Simulation summary

Within r2SCAN+rVV10//rev-vdW-DF2, the reaction Si3H8* → SiH3SiHSiH3* + H* on Si-terminated tetragonal MoSi2(112) precovered with 3.6 (Cp) per nm² (1.65 nm² cell) (remark: the same calculation in rev-vdW-DF2 missed its lab check on clean surfaces' barriers; the barrier may be too high, as the path starts above the reactants' lowest state; the layer rearranges into a higher form than its reference, and a lower one may exist; the search may have missed a lower arrangement of the layer; the clean surface's cell may differ in width) is found to have an energy of the transition state less that on the clean surface, both relative to the gas of 1.09 eV.
The band of the symmetric C-H stretch of CH3 bonded to N (one mode per cell) at the reacting site after the step SiMe3(NMe2) → SiMe3* + NMe2* on Ru(0001) surface with a (2×2) overlayer of O in hcp hollows at 0.25 ML coverage (1.0 nm² cell) was studied in GGA-PBEsol (remark: the product may have lower forms), where its mean length of the stretching bonds equals 1.108 Å.
Within PBEsol (partly with r2SCAN force constants) + T-matrix and Boltzmann transport, S on Si's site in diamond cubic Si (Fd-3m) (neutral) (remark: the same calculation in r2SCAN missed its lab check; rough, as its electronic state depends on the k-points; the force constants are rough; sensitive to a small gap between the defect's levels) is found to have a lattice thermal conductivity at 300 K (1e17 defects/cm³) of 131 W/(m K), a lattice thermal conductivity at 300 K (1e18 defects/cm³) of 127 W/(m K), a lattice thermal conductivity at 300 K (1e19 defects/cm³) of 104 W/(m K) and a lattice thermal conductivity at 300 K (1e20 defects/cm³) of 55.5 W/(m K).
Within ωB97X-D3(BJ), the reactant complex of the gas-phase oxidative addition Ru(dmbd)(CO)2 + H2S → RuH(dmbd)(SH)(CO)2 (singlet; dmbd: 2,3-dimethylbutadiene) is found to have an entropy at 298 K and 1 bar relative to the separated reactants of -156.4 J/(mol K) and a total Hirshfeld charge on the first reactant's atoms of -0.18 e.
V on C's site in 4H-SiC (P63mc) (4H polytype, quasi-cubic (k) C site, neutral, 3 unpaired electrons, V relaxed off the site, like an interstitial beside a vacancy) was studied in HSE06 (partly with r2SCAN force constants) + T-matrix (remark: not checked against measurements; leaves out scattering by the defect's spin or reorientation; from a small supercell, whose images affect the defect strongly), where its lowest resonant phonon-scattering frequency (sharp or broad, from the scattering phase shifts) equals 5.9 THz.
Within PBEsol ΔSCF on r2SCAN+rVV10 geometries, a C atom (in C11H24HfN3; bonded to 3 H and N; C-N 1.47 Å; one of 2 alike) of reacted HfCp(NMe2)3 (turned into C11H24HfN3 (with H from the slab, on Hf and O)) on hydroxylated monoclinic HfO2(001), with 7.6 bridging OH per nm² (coverage 0.95 per nm²) (remark: its lab check passed, but had no case like this; other products may be lower) is found to have a core-level C 1s binding energy (from the vacuum level of the adsorbate-free surface, calibrated to one measured line) of 290.28 eV.
The point defect Ni_Hf in 1T-HfS2 (P-3m1) was studied in r2SCAN+rVV10 with HSE06 band edges (remark: this method missed its lab check), where its highest stable charge equals 0.00 e and its lowest stable charge equals -2 e.
A Zr atom (bonded to 6 O at 1.94 to 2.55 Å; 2.8 Å from the defect's centre; 1.8 Å into the amorphous ZrO2 from the interface) at interstitial H (charge +1; 0.9 Å into the amorphous ZrO2 from the interface) in a stack of amorphous ZrO2 on amorphous SiO2 was studied in HSE06 ΔSCF (remark: atoms' shifts narrowly missed their lab check; one small model of the interface; includes a wider rearrangement of the stack), where its core-level Zr 3d binding-energy shift (relative to the mean line inside the amorphous ZrO2 without the defect) equals 0.27 eV.
An ordered monolayer of the amine C12H27N (R-NH2 → RNH2*, R = dodecyl) on uncoated RuO2(110) substrate (5.1 molecules per nm², 2 per cell) was studied in rev-vdW-DF2 (remark: r2SCAN+rVV10's magnetism here may be an artefact; not every molecule is bonded to the surface; without spin, though the layer may be magnetic), where its number of gauche bonds in the tails equals 0 per cell, its mean number of bonds to the surface equals 0.5 per molecule and its bond length from the molecule's N to the surface's Ru equals 2.15 Å.
Within r2SCAN on r2SCAN+rVV10 geometries, a C atom (bonded to 3 H and C; one of 6 alike) of intact adsorbed Ga(iPr)3 on α-cristobalite SiO2(101) with 4.9 single silanols per nm² (coverage 0.61 per nm²) is found to have a Bader charge of C (ground state) of 0.12 e, a Bader charge of C (with the core hole, counting its charge) of -1.07 e, an adsorbate's gain of Bader electrons with the core hole (which overstates the charge transfer) of 0.05 and a range of the initial-state C 1s shifts over the like atoms (highest less lowest) of 0.58 eV.
a wurtzite Al0.67Sc0.33N(0001) film sandwiched between two Pt(111) electrodes under short-circuit boundary conditions (8 cation planes thick, ordered alloy with zigzag chains of the rarer cation, fcc Pt strained to fit the film, single domain, with In in place of all the outermost cations at its top interface, polarized away from the top interface) was studied in RPBE on r2SCAN+rVV10 geometries (remark: the same calculation in HSE06 missed its lab check; an interface reacted), where its electron barrier (interface that the polarization points away from) equals 2.23 eV, its electron barrier (interface that the polarization points toward) equals 1.81 eV, its hole barrier (interface that the polarization points away from) equals 0.60 eV and its hole barrier (interface that the polarization points toward) equals 1.01 eV.
the reaction Rh(EtCp)(cod)* → Rh(cyclo[C(CHCH3)CHCHCHCH])(cod)* + H* on Rh(100) (cod: 1,5-cyclooctadiene) was studied in harmonic transition-state theory on rev-vdW-DF2 (remark: this method missed its lab check on barriers; an adsorbate's ring lies on the surface, and has nearly left its metal), where its log10 of the backward rate constant in s⁻¹ (300 °C, per site at unit coverages) equals -6.9.
HF2⁻-mediated Si–O bond scission in the SiO2 model cluster Si(OSiH3)(OH)2-OSiH3 in water (no further explicit waters, etchant at 1 mol/L, associative path) was studied in ωB97M-V/SMD//B3LYP-D4 (remark: this method missed its lab check; the change with temperature is unreliable; with so few waters the barrier may be far off), where its Gibbs energy barrier at 80 °C (largest rise from the reactants or any minimum reached first) equals 40.3 kJ/mol and its log10 of the Eyring rate per bond in s⁻¹ (80 °C, 1 mol/L of etchant) equals 6.9.
dissociation of adsorbed SiF3N(CH3)2 into SiF2N(CH3)2* and F* on Si-terminated Mo5Si3(110) was studied in harmonic transition-state theory on r2SCAN+rVV10//rev-vdW-DF2 (remark: the same calculation in rev-vdW-DF2 missed its lab check on barriers), where its log10 of the forward rate constant in s⁻¹ (200 °C) equals 2.2, its log10 of the forward rate constant in s⁻¹ (300 °C) equals 3.6, its log10 of the forward rate constant in s⁻¹ (400 °C) equals 4.6, its log10 of the backward rate constant in s⁻¹ (300 °C, per site at unit coverages) equals 0.2 and its log10 of the reaction probability per collision from the gas (300 °C) equals -8.7.
Within HSE06 on r2SCAN+rVV10 geometries, antipolar orthorhombic (Pbca) Hf0.5Zr0.5O2 with Ce on 12.5% of the cation sites (clamped to the polar phase's (111) plane at -2% biaxial strain, in its own lowest orientation, one quasi-random Hf14Zr14Ce4O64 cell) (remark: not checked against measurements) is found to have an energy relative to the polar Pca21 film of -6.1 meV per formula unit.
Within r²SCAN, Cl on Si's site near Si on Ti's site in Ti5Si3 (P63/mcm) (replacing one 4d Ti atom) (remark: probably only metastable against splitting into two defects) is found to have a distance from the Cl defect atom to the nearest Si site of the perfect lattice of 0.24 Å.
Within r²SCAN, a Ga atom (bonded to 4 O; 3.38 Å from the defect) at an O vacancy with one H 2.6 Å away (charge -1; as H on metal; the missing O was bonded to 1 Ga and 3 Zn; the metals nearest to the vacant site are Ga at 1.5 Å, Zn at 1.7 Å, Zn at 1.8 Å, Zn at 3.0 Å and Ga at 3.3 Å) in amorphous 1:3:2 indium-gallium-zinc oxide (remark: not checked against measurements; a learned potential made the glass; metals trap two of the electrons, and in HSE06 such forms are almost never as stable as charge +1; without the cell's charged background, about 0.2 eV higher per unit of positive charge; with the core hole its sign may differ) is found to have an initial-state Ga 1s binding-energy shift (relative to its element's mean in the defect-free film) of 0.06 eV and an initial-state Ga 1s binding-energy shift (relative to the same atom without the defect) of -0.06 eV.
Within ωB97M-V//r2SCAN+rVV10, the reaction Hf* + 4 F* + 2 H2(g) → HfH2F2(g) + 2 HF(g) at the added Hf atom (originally bonded to 6 F) on HfF4(100) with a single HfF4 unit added (1.52 nm² cell) (remark: r2SCAN+rVV10 missed its lab check on which materials etch) is found to have an overall reaction energy per atom removed of 6.36 eV.
Within RPBE//rev-vdW-DF2, the reaction Ni(tmeda)Cl2* → Ni(tmeda)Cl* + Cl* on Ni/Si-terminated NiSi(111) precovered with 3.9 I per nm² (1.54 nm² cell, tmeda: tetramethylethylenediamine) (remark: may be bound too weakly, as this method favours another spin; it binds differently on the clean surface) is found to have an energy of the transition state less that on the clean surface, both relative to the gas of 1.15 eV.
The C_Ni–O_Ni defect pair, with both C and O off-center, in NiAl (Pm-3m) (CsCl type structure, 108-site supercell) was studied in PBEsol on rescaled r2SCAN geometries (remark: not checked against measurements; the lone C has another site of nearly the same energy; may include binding to the vacancies beside the guests; the two sharing one site, which wasn't tried, may be lower; only an order of magnitude, with no vibrational entropy), where its log10 of the equilibrium pairing constant (the pairs' concentration over the product of the lone atoms', all per host atom, in dilute solution at 100 °C) equals 15.8 and its log10 of the equilibrium pairing constant (the pairs' concentration over the product of the lone atoms', all per host atom, in dilute solution at 400 °C) equals 8.6.
The F_O–Y_Al center in α-Al2O3 (charge +1) was studied in r²SCAN (remark: such values missed their lab check), where its initial-state O 1s binding-energy shift from the perfect crystal (one atom 3.3 Å from the defect's centre, the higher in value of 2 sorts there) equals 0.53 eV, its initial-state O 1s binding-energy shift from the perfect crystal (one atom 3.5 Å from the defect's centre) equals 0.56 eV, its initial-state O 1s binding-energy shift from the perfect crystal (mean over 2 atoms 3.6 Å from the defect's centre) equals 0.43 eV, its initial-state O 1s binding-energy shift from the perfect crystal (one atom 3.8 Å from the defect's centre) equals 0.44 eV and its initial-state O 1s binding-energy shift from the perfect crystal (mean over 2 atoms 4.0 Å from the defect's centre) equals 0.51 eV.
the aqueous cleavage of the Si-C bond of SiF3-CH=CH2 (a cluster model of a low-k film, as made or after a plasma) by HF (3 further explicit waters, etchant at 1 mol/L, associative path) was studied in DLPNO-CCSD(T)/CBS//B3LYP-D4 plus ωB97M-V/SMD solvation (remark: this method missed its lab check; in ωB97M-V/SMD it lies below a neighboring minimum, so is no barrier from that side), where its Gibbs energy of the first transition state relative to the separated reactants (Si-F forms and H transfer, 25 °C) equals 39.1 kJ/mol.
isolated Mo_ad on Au(111) (biaxial tension, ε = 3%) was studied in GGA-PBEsol (remark: the same calculation in r2SCAN+rVV10 missed its lab check on metal adatoms; the adatom is only metastable, as it can enter the surface; the adatom is metastable, as it's lower once it enters or rearranges the surface; functionals disagree on its spin), where its adsorption energy from the free atom (negative if bound) equals -3.110 eV.
Within HSE, the Fe_Ga–Li_i center in GaN (charge 0, spin 2, about Cs symmetry, nucleus: Fe with 4 N at 1.97 to 2.15 Å and 1 Li at 2.33 Å, part of the defect and with the most spin) (remark: transition-metal guests' couplings missed their lab check; the orbital term is left out, and may be large) is found to have a principal ⁵⁷Fe hyperfine value (smallest in size) of -0.02 MHz, a principal ⁵⁷Fe hyperfine value (middle in size) of -15.6 MHz, a principal ⁵⁷Fe hyperfine value (largest in size) of -19.1 MHz and a core-polarization part of the isotropic ⁵⁷Fe hyperfine coupling of -29.3 MHz.